Computed values

Q: What does r2SCAN+rVV10 give for orthorhombic Bi in Pnma?
A: The mean Bader charge (Bi) is 0.00 e.

Task: estimate the r²SCAN result for orthorhombic F6HgNa2 in Pnnm.
Answer: mean Bader charge (Na) 0.91 e, mean Bader charge (Hg) 1.81 e and mean Bader charge (F) -0.61 e

Q: What does r²SCAN give for orthorhombic Mg5Pt6Zn in Immm?
A: The mean Bader charge (Mg) is 1.63 e, the mean Bader charge (Pt) is -1.46 e and the mean Bader charge (Zn) is 0.61 e.

Task: estimate the r²SCAN result for orthorhombic Al6Ir5Rh in Cmmm.
Answer: mean Bader charge (Rh) -1.72 e, mean Bader charge (Ir) -2.38 e and mean Bader charge (Al) 2.27 e

Q: What does r²SCAN give for orthorhombic CuKS3Th in Cmcm?
A: The mean Bader charge (K) is 0.84 e, the mean Bader charge (Cu) is 0.42 e, the mean Bader charge (Th) is 2.33 e and the mean Bader charge (S) is -1.20 e.

Task: estimate the r²SCAN result for LiMg3Ag in Cmcm.
Answer: mean Bader charge (Li) 0.83 e, mean Bader charge (Mg) 0.92 e and mean Bader charge (Ag) -3.60 e

Q: What does r²SCAN give for rhombohedral CuGa3Sc4 in R-3m?
A: The mean Bader charge (Sc) is 1.43 e, the mean Bader charge (Cu) is -1.25 e and the mean Bader charge (Ga) is -1.49 e.

Q: What does r2SCAN+rVV10 give for orthorhombic Se3Sr in Aea2?
A: The mean Bader charge (Sr) is 1.53 e and the mean Bader charge (Se) is -0.51 e.

Task: estimate the r2SCAN+U result for rhombohedral GeIn2MnO6 in R3.
Answer: mean Bader charge (Mn) 1.53 e, mean Bader charge (In) 1.96 e, mean Bader charge (Ge) 2.49 e and mean Bader charge (O) -1.33 e

Task: estimate the r²SCAN result for cubic BaCu3P3 in Pm-3n.
Answer: mean Bader charge (Ba) 1.43 e, mean Bader charge (Cu) 0.16 e and mean Bader charge (P) -0.64 e

Task: estimate the r²SCAN result for Ca3Ni2Pt7 in R-3m.
Answer: mean Bader charge (Ca) 1.44 e, mean Bader charge (Ni) 0.19 e and mean Bader charge (Pt) -0.67 e

Task: estimate the r²SCAN result for hexagonal F6Rb2Th in P-62m.
Answer: mean Bader charge (Rb) 0.91 e, mean Bader charge (Th) 3.03 e and mean Bader charge (F) -0.81 e

Task: estimate the r2SCAN+rVV10 result for Sc4Bi3Te in Cmmm.
Answer: mean Bader charge (Sc) 1.55 e, mean Bader charge (Bi) -1.59 e and mean Bader charge (Te) -1.42 e

Task: estimate the r²SCAN result for rhombohedral Ni2Sb3 in R-3c.
Answer: mean Bader charge (Ni) -0.26 e and mean Bader charge (Sb) 0.17 e

Q: What does r2SCAN+rVV10 give for monoclinic AtInTe in P2_1/c?
A: The mean Bader charge (In) is 0.85 e, the mean Bader charge (Te) is -0.47 e and the mean Bader charge (At) is -0.39 e.

Q: What does r²SCAN give for Mg2AuZn in Fm-3m?
A: The mean Bader charge (Mg) is 1.59 e, the mean Bader charge (Au) is -2.30 e and the mean Bader charge (Zn) is -0.88 e.